Calculated properties

Compound; Space group; System; lab value; Theory; Remark; Result
TlCsI2; R3m, #160; -; -; HSE06+BSE; -; "lowest direct exciton binding energy 0.425 eV; excitation energy of the lowest-lying bright excitonic state 3.339 eV; refractive index n at 589 nm with electron-hole interaction 2.243"
γ-TaNO; -; -; -; HSE06+BSE; -; "lowest direct exciton binding energy 0.305 eV; excitation energy of the lowest-lying bright excitonic state 3.295 eV; refractive index n at 589 nm with electron-hole interaction 2.776"
CH3Cl; Cmc2_1, #36; at p = 1.5 GPa; -; HSE06+BSE; -; "lowest direct exciton binding energy 2.486 eV; excitation energy of the lowest-lying bright excitonic state 6.358 eV; refractive index n at 589 nm with electron-hole interaction 1.760"
alpha-cristobalite GeO2; P41212; +3% biaxial strain in the (110) plane; unstrained GeO2 (amorphous): refractive index = 1.608 (at 589 nm, 293 K); HSE06+BSE; -; "lowest direct exciton binding energy 0.933 eV; refractive index n at 589 nm with electron-hole interaction 1.757"
LiCaCO3F; P-6m2; -; -; G0W0+BSE; -; "lowest direct exciton binding energy 1.913 eV; refractive index n at 589 nm with electron-hole interaction 1.573"
TiAg2BaF8; P2/m, #10; -; -; HSE06+BSE; -; "lowest direct exciton binding energy 1.385 eV; excitation energy of the lowest-lying bright excitonic state 2.559 eV"
monoclinic ZrO2; -; -; refractive index = 2.2 (baddeleyite, at 589 nm); HSE06+BSE; -; "lowest direct exciton binding energy 0.572 eV; excitation energy of the lowest-lying bright excitonic state 4.681 eV; refractive index n at 589 nm with electron-hole interaction 2.236"
LaGaF6; R-3; -; -; HSE06+BSE; doubtful; "lowest direct exciton binding energy 2.997 eV; excitation energy of the lowest-lying bright excitonic state 6.329 eV; refractive index n at 589 nm with electron-hole interaction 1.466"
K4H3F; I4/mmm, #139; -; -; HSE06+BSE; -; "lowest direct exciton binding energy 1.074 eV; excitation energy of the lowest-lying bright excitonic state 3.707 eV; refractive index n at 589 nm with electron-hole interaction 1.863"
WCa3O6; C2/m, #12; +3% axial strain in the [100] direction; -; HSE06+BSE; -; "lowest direct exciton binding energy 1.171 eV; excitation energy of the lowest-lying bright excitonic state 3.967 eV; refractive index n at 589 nm with electron-hole interaction 2.174"
K2ClBr; P4/mmm, #123; -; -; HSE06+BSE; -; "lowest direct exciton binding energy 1.011 eV; excitation energy of the lowest-lying bright excitonic state 4.863 eV; refractive index n at 589 nm with electron-hole interaction 1.746"
Hf2TiSiO8; I-4m2; at 9 GPa; -; HSE06+BSE; -; "lowest direct exciton binding energy 0.590 eV; excitation energy of the lowest-lying bright excitonic state 5.084 eV; refractive index n at 589 nm with electron-hole interaction 2.093"
CaRbCsCl4; I4mm, #107; under biaxial strain of -1.2% in the (001) plane; -; HSE06+BSE; -; "lowest direct exciton binding energy 1.072 eV; excitation energy of the lowest-lying bright excitonic state 5.395 eV; refractive index n at 589 nm with electron-hole interaction 1.755"
Sr4NaB3N6; Im-3m, #229; -; -; HSE06+BSE; -; "lowest direct exciton binding energy 0.663 eV; refractive index n at 589 nm with electron-hole interaction 2.113"
KMgCuS2; P2/c; +4.5% shear strain between [001] and [010]; -; HSE06+BSE; -; "lowest direct exciton binding energy 0.580 eV; refractive index n at 589 nm with electron-hole interaction 2.271"
ScFeF6; R-3, #148; -; -; G0W0+BSE; -; "lowest direct exciton binding energy 2.967 eV; excitation energy of the lowest-lying bright excitonic state 7.585 eV; refractive index n at 589 nm with electron-hole interaction 1.446"